## Nb2ReAu (space group P4/nmm)
DFT (r2SCAN) results
net magnetic moment: 0.00 μB per atom

## Ba4 Cs2 Cu1 Si29 Zn4 (space group I-4)
DFT (r2SCAN) results
density: 3.79 g/cm³
energy above competing phases: 15 meV/atom
cohesive energy: 4.05 eV/atom
states at Fermi level: 0.27 per eV per atom

## I4 In4 Mg1 Sn2 Te5 (space group P3m1)
r²SCAN+rVV10 results
net magnetic moment: 0.00 μB per atom

## Ca3La2Te2O12 (space group P21/c), ion: Cu, by: interstitial, directions: 1
r²SCAN (on a learned potential's structures, which DFT didn't relax again where its forces were small, with any size correction from that potential's own relaxations) results
migration barrier for interstitial Cu along the easiest path: 1.60 eV

## KBa7Cu4(AsO4)7(SO4) (space group Pm)
r²SCAN+U results
net magnetic moment: 0.00 μB per atom

## Al1 Mn1 O3 (space group P-1)
r²SCAN+U results
shear modulus: 113 GPa
Young's modulus: 288 GPa

## Ca3 Mg1 O12 Si4 (space group Ia-3)
DFT (r2SCAN) results
formation energy: -3.17 eV per atom

## B2 Ir1 Mn2 (space group Cmmm), face: (0 1 0), element: Ir
DFT (r2SCAN) results
surface energy of the lowest termination of (010): 2.26 J/m²
work function of the lowest termination of (010): 3.59 eV
share of Ir in (010) as seen from above: 0.00 %